Calculated properties

We ran r2SCAN on a sheet of MgI2 and found that its valence band maximum below the vacuum level is 6.8 eV.